[r²SCAN] Cu (Fm-3m), strained along the (110) plane normal, no lateral cell relaxation (remark: past the first instability in r2SCAN): separation of the neighboring copper atoms pulled apart most under tensile loading to 15% strain = 2.906 Å, separation of the neighboring copper atoms pulled apart most under tensile loading to 18% strain = 2.982 Å, separation of the neighboring copper atoms pulled apart most under tensile loading to 21% strain = 3.057 Å, separation of the neighboring copper atoms pulled apart most under tensile loading to 24% strain = 3.133 Å, separation of the neighboring copper atoms pulled apart most under tensile loading to 27% strain = 3.209 Å, separation of the neighboring copper atoms pulled apart most under tensile loading to 30% strain = 3.285 Å